DFT results

When tetragonal BaAu$_{2}$Si$_{2}$ (P4/nmm, tetragonal) is calculated with r²SCAN, the enthalpy of formation is -0.5 eV per atom.
We ran r²SCAN on hexagonal BaNdZn$_{3}$GaO$_{7}$ (P6$_{3}$mc, hexagonal) and found that its enthalpy of formation is -2.3 eV per atom.
When cubic NbFe$_{4}$Rh (F$\bar{4}$3m, cubic) is calculated with r²SCAN, the enthalpy of formation is -0.1 eV per atom.
When tetragonal WPd$_{5}$Cu$_{4}$ (P4/mmm, tetragonal) is calculated with r²SCAN, the enthalpy of formation is -0.1 eV per atom.
We ran r²SCAN on orthorhombic NbSnSb (Fddd, orthorhombic) and found that its enthalpy of formation is -0.2 eV per atom.
We ran r²SCAN on Yb2CuGe4O12 (P-1) and found that its enthalpy of formation is -2.2 eV per atom.
We ran r²SCAN on orthorhombic PtAu$_{3}$Zn$_{8}$ (Fmmm, orthorhombic) and found that its enthalpy of formation is -0.2 eV per atom.
When orthorhombic Sc$_{2}$ZrCo (Imm2, orthorhombic) is calculated with r²SCAN, the enthalpy of formation is -0.1 eV per atom.
We ran r²SCAN on U2Co6Al19 (C2/m) and found that its enthalpy of formation is -0.4 eV per atom.
We ran r2SCAN+rVV10 on triclinic C$_{14}$H$_{14}$BrNO (P$\bar{1}$, triclinic) and found that its enthalpy of formation is -0.1 eV per atom.
When orthorhombic LiCdPO$_{4}$ (Pnma, orthorhombic) is calculated with r²SCAN, the enthalpy of formation is -2.3 eV per atom.
When orthorhombic RbCdPuSe$_{3}$ (Cmcm, orthorhombic) is calculated with r2SCAN+rVV10, the enthalpy of formation is -1.5 eV per atom.
We ran r2SCAN+rVV10 on BaErCuTe2Se (Cmcm) and found that its enthalpy of formation is -1.6 eV per atom.
We ran r²SCAN on Sr2Rh4PdSb3 (P-4m2) and found that its enthalpy of formation is -0.7 eV per atom.
When rhombohedral SrNi$_{2}$Rh (R$\bar{3}$m, rhombohedral) is calculated with r²SCAN, the enthalpy of formation is -0.1 eV per atom.
When MnZn2Ga (P4/mmm) is calculated with r²SCAN, the enthalpy of formation is -0.1 eV per atom.
We ran r²SCAN on LiLa2US6 (P21/c) and found that its enthalpy of formation is -2.1 eV per atom.
When monoclinic K$_{2}$NaPbF$_{8}$ (P2/m, monoclinic) is calculated with r²SCAN, the enthalpy of formation is -2.4 eV per atom.
We ran r²SCAN on hexagonal Sc$_{3}$Ru$_{3}$SiSb$_{2}$ (P$\bar{6}$2m, hexagonal) and found that its enthalpy of formation is -0.9 eV per atom.
We ran r²SCAN on tetragonal BaZn$_{2}$Sn$_{2}$ (I4/mmm, tetragonal) and found that its enthalpy of formation is -0.4 eV per atom.
We ran r2SCAN+U on monoclinic K$_{3}$PuI$_{6}$ (P2$_{1}$/c, monoclinic) and found that its enthalpy of formation is -1.6 eV per atom.
When tetragonal Lu$_{2}$FeAl$_{4}$Ge$_{2}$ (I4/mmm, tetragonal) is calculated with r²SCAN, the enthalpy of formation is -0.5 eV per atom.
We ran r²SCAN on orthorhombic Y$_{2}$CoSi (Amm2, orthorhombic) and found that its enthalpy of formation is -0.5 eV per atom.
When Sr2RhAs (P21/m) is calculated with r2SCAN+rVV10, the enthalpy of formation is -0.8 eV per atom.
We ran r²SCAN on orthorhombic Nb$_{3}$V$_{3}$Sb$_{2}$ (Pmm2, orthorhombic) and found that its enthalpy of formation is -0.3 eV per atom.
When triclinic CuPdSe$_{2}$ (P$\bar{1}$, triclinic) is calculated with r²SCAN, the enthalpy of formation is -0.2 eV per atom.
We ran r²SCAN on orthorhombic RhCuZnGa (Pmmm, orthorhombic) and found that its enthalpy of formation is -0.4 eV per atom.
When tetragonal LaYAg$_{2}$ (P4/mmm, tetragonal) is calculated with r²SCAN, the enthalpy of formation is -0.3 eV per atom.
We ran r2SCAN+U on MnPtHfO6 (P42nm) and found that its enthalpy of formation is -2.1 eV per atom.
When trigonal Ru$_{6}$Cu$_{3}$Sb$_{8}$ (P$\bar{3}$m1, trigonal) is calculated with r²SCAN, the enthalpy of formation is -0.2 eV per atom.
When Ce8CoGa3 (P63mc) is calculated with r²SCAN, the enthalpy of formation is -0.3 eV per atom.
We ran r²SCAN on hexagonal LaCuSb (P6$_{3}$/mmc, hexagonal) and found that its enthalpy of formation is -0.9 eV per atom.